DFT results

r2SCAN+SOC run on cubic TaMo15 (Pm-3m, #221), neutral H interstitial, 32-atom supercell, Ta-rich conditions (remark: doubtful: it includes the strain energy of another functional's geometry) finished: formation energy E_f = 0.55 eV
DFT-LDA run on tetragonal CuGaSiSe4 (I-4, #82), neutral vacancy on the Si sublattice, pure-element reservoirs, 35-atom supercell (remark: doubtful: it includes the strain energy of another functional's geometry) finished: formation energy E_f = 2.54 eV
hybrid DFT (HSE06) run on Ga5N2PAs2 (Cm), neutral N vacancy (site 1 of 2), 30-atom cell, from the pure elements (remark: doubtful: it includes the strain energy of another functional's geometry) finished: formation energy E_f = 1.17 eV
DFT (r2SCAN) run on rhombohedral RhCu5 (R32, #155), neutral vacancy on the Cu sublattice (next to 9 Cu and 3 Rh), 24-atom supercell, Cu-rich conditions finished: formation energy E_f = 1.36 eV